Simulation summary

[r²SCAN+U+rVV10] C7H14MnO12 in P-1: E_f = -0.96 eV per atom
[r²SCAN+rVV10] Ba2Sr3Bi3 in P63/mcm: total spin magnetic moment with spin-orbit coupling = 0.84 μB per formula unit
[r²SCAN] F6Rb3Rh in C2/m: m_e* at 22° from the ab-plane normal = 5.3 mₑ, m_e* along b = 6.1 mₑ, electron effective mass along [10−1] = 6.4 mₑ
[r²SCAN+U] FNiO2 in C222_1: bulk modulus B_0 = 94 GPa
[r²SCAN] La6ScIn5 in P2/m: In 5s electron count per atom (filled states) = 1.2, centroid of the occupied In 5s PDOS (E_F = 0) = -5.32 eV, In 5p electron count per atom (filled states) = 2.0, centroid of the occupied In 5p PDOS (E_F = 0) = -1.45 eV
[r²SCAN] FeMn3Ta4 in Pmmm: real part of the dielectric function at 633 nm = 18, imaginary permittivity ε″ at 633 nm = 33
[r²SCAN+rVV10] In3Te4 in C2/m: closest In–Te contact distance = 2.91 Å
[r²SCAN] Ir2Ni3Rh2 in C2/m: magnetization M = 0.39 μ_B/atom
[r²SCAN] Ge2Mg5Sn2 in Cmce: Im ε_inter at ħω = 3 eV = 21, Im ε_inter at ħω = 5 eV = 4.4
[r²SCAN] Hf3Fe in Immm: Bader partial charge averaged over Hf sites = 0.58 e, Bader partial charge averaged over Fe sites = -1.73 e
[r²SCAN] CuNbPd in I4mm: Pd quadrupolar coupling constant C_Q (absolute value) = 38.1 MHz, highest-frequency Pd NQR line = 11.4 MHz, principal EFG component V_zz at the Cu site = -0.87 ×10²¹ V/m², Cu quadrupolar asymmetry parameter η_Q = 0.00, Cu quadrupolar coupling constant C_Q (absolute value) = 4.63 MHz, highest-frequency Cu NQR line = 2.32 MHz
[r²SCAN] Ga3Hf3Ni2Rh in P-62m: shear modulus = 76.8 GPa, Young's modulus E = 200 GPa, Poisson's ratio (μ) = 0.30, crystal density = 11.4 g/cc, bulk modulus (K) = 165 GPa, universal anisotropy index A^U = 0.67
[r²SCAN] Mg3Rh2 in P4/mbm: real part of the dielectric function at 633 nm = -3.1, imaginary permittivity ε″ at 633 nm = 17
[r²SCAN+rVV10 shifted to the HSE06 gap] C13H23BrO in P21: E_onset (direct absorption, α = 1/μm) = 6.12 eV, calculated blueshift of the absorption onset from the bandgap = 0.57 eV, E_onset (direct absorption, α = 10/μm) = 7.44 eV, α_dir(589 nm) = 0.00 per μm, η_max of an ideal 0.5 μm thick solar cell (direct transitions only) = 0.0 %
[r²SCAN+rVV10] MgS2O6·6H2O in P-1: S quadrupolar coupling constant C_Q (absolute value) = 1.08 MHz, highest-frequency S NQR line = 0.554 MHz
[r²SCAN] Ba2MgAgAu in P4/nmm: (ρλ)_max (worst transport axis) = 91.3 ×10⁻¹⁶ Ω m²